First-principles data

1. Si(111) with one H bonded to every outermost Si atom, etch step (*Si)SiH2Cl + H2O(g) → *SiH + SiH2Cl(OH)(g) (H2O breaking the last Si-Si back bond), surface area of 1.15 nm² per cell: HSE06-D3(BJ)//r2SCAN+rVV10 (remark: r2SCAN+rVV10 missed its lab check on barriers) E_a from the adsorbed state 1.39 eV, TS energy relative to separated reactants 1.20 eV, E_a,rev (from the adsorbed products) 1.89 eV, effective barrier including desorption, defined as the largest rise from any state to a later state 1.39 eV
2. amorphous SiO2 with 4.1 OH per nm², etch step (*O)3Si(OH) + HCOOH(g) → (*O)2Si(OCHO)(OH) + *OH (HCOOH breaking the Si-O back bond), at the Si that starts bonded to O at 1.59, O at 1.62, O at 1.64 and O at 1.65 Å, whose 1.62 Å bond breaks, 1.45 nm² cell: rev-vdW-DF2//r2SCAN+rVV10 (remark: r2SCAN+rVV10 missed its lab check on barriers; one patch of a glass that a learned potential made; one site of one small amorphous model; the saddle may be that of another motion; the surface is metastable, as it has a lower form) E_a (from the adsorbed state) 1.41 eV, barrier height relative to the separated reactants 0.54 eV, E_a,rev 0.11 eV
3. bare Si(001)-(2×1) surface, biaxial strain −1.5%, reaction Ge (adatom) + Si (top layer) → Ge (top layer) + Si (adatom) (an adatom's exchange into the top layer), A = 2.29 nm² per surface cell: rev-vdW-DF2//r2SCAN+rVV10 (remark: not checked against measurements; a bare dimer is flat rather than buckled in some state; a spin crossing wasn't calculated; its electronic state is in doubt) E_a 1.21 eV, E_a,rev 0.89 eV
4. NH2/NH-terminated β-Si3N4(0001) (6.0 NH2/nm², 6.0 NH/nm²), etch step (*N)SnF3 + HCl(g) → *NH + SnClF3(g) (HCl breaking the last Sn-N back bond; once the site has reacted with 2 HF; Sn in place of the reacting Si atom; the site also has a dative bond to *NH; the site also has a dative bond to *NH2), simulation cell of 1.50 nm²: rev-vdW-DF2//r2SCAN+rVV10 (remark: r2SCAN+rVV10 missed its lab check on barriers; a higher saddle may lie on the way; the saddle covers only a later part of the step) E_a (from the adsorbed state) 0.75 eV, barrier height relative to the separated reactants 0.21 eV, overall reaction barrier, taken as the greatest climb from any state to a later one on the energy profile including desorption 1.71 eV